Simulation summary

PET-OMat-S (machine-learned potential) predicts that Co3Cd2B2 (Cmmm) has a bulk modulus of 128 GPa.